Calculated properties

| crystal | space group | system | functional | remark | result |
|---|---|---|---|---|---|
| Se vacancy with added 2 F near the interface of amorphous Al2O3 on monolayer WSe2 | - | within 1L WSe₂, 1.6 Å away from interface no. 1 | HISS | one site in one model; includes a wider rearrangement of the stack; not checked against measurements | passivation reaction energy (negative if exothermic) exchanging atoms with F2 molecules (Fermi level at mid-gap of monolayer WSe2) -7.75 eV; passivation reaction energy (negative if exothermic) from 2 HF, releasing H2 (Fermi level at mid-gap of monolayer WSe2) -1.66 eV |
| GaSb (F-43m) with Mg on 3.12% of the Ga sites (5.5×10²⁰ cm⁻³) | - | periodic array of neutral dopants, at the undoped r2SCAN+rVV10 lattice, no spin-orbit coupling | LAK on r²SCAN geometries | not checked against measurements | number of free holes per dopant 1 |
| ZnF₂(110) surface | - | ligand transfer F* + SiCl(CH3)3 → Cl* + SiF(CH3)3, which hands Cl to a top Zn atom (originally bonded to 5 F), 1.65 nm^2 surface supercell | r²SCAN+rVV10 | - | length of the new Cl-Zn bond in the product 2.59 Å |
| clean β-Ga₂O₃(010) surface | - | F atom (in C4F5; bonded to C; F-C 1.30 Å) of reacted hexafluorobutadiene (split into F (on Ga) and C4F5 (on Ga and O)), adsorbate coverage of 0.73 per nm² | PBEsol ΔSCF on r²SCAN+rVV10 geometries | not checked against measurements; the surface is metastable, as it has a lower form; other products may be lower | core-level F 1s binding-energy shift (relative to F bonded to C in gaseous C4F6, F-C 1.31 Å) -1.52 eV |
| a-InGaO (In:Ga = 3:1) | - | In atom (bonded to 6 O at 2.04 to 2.64 Å), defect-free quenched configuration #6 | r²SCAN with semicore states | such values missed their lab check, which had only other elements; a learned potential made the glass | quadrupole coupling C_Q of ¹¹⁵In 241 MHz |
| antipolar o-ZrO₂ (Pbca) with 12.5% Y cation substitution compensated by 3.12% vacancies on the O sublattice | - | epitaxially strained to the (111) plane of the polar phase at 0% biaxial strain, in its own lowest-energy orientation, single Zr₂₈Y₄O₆₂ SQS | HSE06 on r²SCAN+rVV10 geometries | not checked against measurements; a more distorted form of the stress-free polar phase is lower | highest filled level relative to the polar Pca21 film's (aligned at the anions) -0.07 eV; lowest empty level relative to the polar Pca21 film's (aligned at the anions) 0.21 eV |
| SiI₂ on Si-terminated Mo₃Si(110) with 14.8 N atoms per nm² preadsorbed | - | cell cross-section 1.35 nm^2 | rev-vdW-DF2 | this method missed its lab check on clean surfaces; the surface itself rearranges; the layer rearranges into a lower form than its reference; an adsorbed state may be short-lived; the layer has a lower arrangement that the search missed; may include a further rebuilding of the surface | change in adsorption energy from the clean surface (positive if weaker) 2.30 eV |
| a-GaZnO (Ga:Zn = 2:1) | - | Ga atom (with a share of the trapped electrons; neighbours O at 1.88, 1.89 and 1.95 Å; nearest metal Ga at 2.62 Å; 1.5 Å from the defect) at an O vacancy (charge 0; the missing O was bonded to 2 Ga and 1 Zn; nearest metals Ga at 1.5 Å, Ga at 1.5 Å, Zn at 2.3 Å, Ga at 2.9 Å and Ga at 3.3 Å) | HSE06 ΔSCF on r²SCAN geometries | not checked against measurements; a learned potential made the glass | core-level Ga 2p binding-energy shift (relative to its element's mean in the defect-free film) -0.33 eV |
| freestanding Hf₀.₅Zr₀.₅O₂ membrane with (1̄11) faces and 6 cation layers, derived from the monoclinic P21/c polymorph | - | Hf and Zr in alternate planes, with 2 H2O taken up on each face, doped with 1 Si for Hf per 44 Å² cell, dopants in the outermost cation layer at the face with the higher vacuum level before doping | one-shot HSE06 on r²SCAN+rVV10 orbitals and geometries | the same calculation in r2SCAN+rVV10 missed its lab check; includes a lasting rearrangement of the host | segregation energy from the film's middle (negative if favorable) -1.195 eV per Si |
| bare Mo(110) | - | band of the symmetric stretch of H bonded to B and Mo (mixed with the antisymmetric Mo-B stretch of B bonded to four Mo; antisymmetric stretch of H bonded to B and Mo; the 3rd highest in wavenumber of 3 such; one mode per cell) at the reacting site after the step BH3 → BH2* + H*, 1.1 nm² cell | rev-vdW-DF2 | not checked against measurements; the product may have lower forms | infrared intensity (per cell, field normal to the surface) 0.0 km/mol |
| rutile SnO2 | P42/mnm | Bi on Sn's site, net spin 0 μB at charge +1 and 1 μB at charge 0 | HSE06 hybrid DFT | from an extrapolated curve; such barriers missed their lab check, and real ones can be far lower | classical capture barrier from the configuration-coordinate curves (electron capture at charge +1) 0.04 eV; Marcus capture barrier (electron capture at charge +1) 0.05 eV; Marcus capture barrier (hole capture at charge 0) 0.60 eV |
| Ta | No. 229 | copper on a tantalum site at a coherent twin boundary (CTB) on (112), with an in-plane translation away from the ideal structure | PBEsol on r²SCAN geometries | not checked against measurements; the reference site may not be converged | segregation energy (on the site nearest the fault plane, negative if bound) -0.077 eV; segregation energy (on the lowest site near the fault, negative if bound) -0.067 eV |
| Ru | P63/mmc | ordered alloy with Hf on 1 of 16 Ru sites, neutral Ru15Hf cell of symmetry P-6m2, in tension along [0001], other stresses relaxed | r2SCAN meta-GGA | run without spin, though a magnetic state lies lower at the highest stress | transverse strain (along [2-1-10], at 15% tensile strain) -2.8 % |
| wurtzite GaN | P63mc | Li on Ga's site next to O on N's site, charge 0, spin 1/2, about Cs symmetry, nucleus: N with 4 Ga at 1.95 to 1.96 Å, 2.99 Å from the atom with the most spin, mean of 2 alike | PBEsol on HSE06 geometries | - | isotropic ¹⁴N hyperfine coupling a 2.74 MHz; axial ¹⁴N hyperfine coupling b (A∥ = a + 2b) 2.68 MHz; quadrupole coupling eQVzz/h of ¹⁴N 0.27 MHz; net spin on the atom (in its Voronoi cell) 0.050 electrons |
| gas-phase reaction W(SiMe3)F5 → WF5 + SiMe3 | - | - | a collision-limit estimate on PBE0-D3(BJ) | not checked against measurements | log10 of an upper bound on the high-pressure rate constant in s⁻¹ (200 °C) -0.7; log10 of an upper bound on the high-pressure rate constant in s⁻¹ (300 °C) 2.9 |
| polar orthorhombic HfO₂ | No. 29 | F_{O}–Hᵢ center, charge -2, at a 3-fold site of O, C1 symmetry, atom: the defect's H, with 3 Hf, 3 O and 1 F as neighbours | r2SCAN meta-GGA | - | on-site force constant (stiffest axis, with all other atoms held) 11.0 eV/Å²; on-site force constant (middle axis, with all other atoms held) 6.32 eV/Å²; on-site force constant (softest axis, with all other atoms held) 2.47 eV/Å²; harmonic zero-point energy with H less that with D 69 meV |